First-principles data

- hexagonal ScNiSn(10-10) surface (P-62m), 6.2 Å thick film: r2SCAN meta-GGA computed energy band gap 0.0 eV
- orthorhombic CuAsSe2(100) surface (Pna21), 3.8 Å thick film: HISS computed energy band gap 1.7 eV
- tetragonal LuCuAs2(100) surface (P4/nmm), 5.7 Å thick film: HSE06 hybrid DFT computed energy band gap 0.0 eV
- MgCu3Zn2 (P63/mmc), (10-10) surface, 7.2 Å film: DFT (PBEsol) computed energy band gap 0.0 eV